Simulation summary

crystal; space group; case; functional; remark; result
PtPdGe2; Pmn21; -; PBE; -; D(E) averaged from about 0.2 eV below to about 0.2 eV above E_F 0.255 states/eV per atom
trigonal Hf₃S₅Se; P3m1; Cl(S) center (site 1 of 5), 1 in every 20 substituted; PBE+D3(BJ); doubtful; "net magnetic moment of the simulation cell (spin only) 0.084 μ_B; maximum local spin moment 0.013 μ_B"
B1 ZrN; -; neutral Nᵢ center, 32-site supercell; PBEsol; -; D(E) averaged from about 0.4 eV below to about 0.4 eV above E_F 0.322 states/eV per atom
monoclinic MgCd₃ZnTe₅; Cm; neutral Teᵢ center, 30-site supercell; PBEsol; -; max. displacement of host atoms 1.418 Å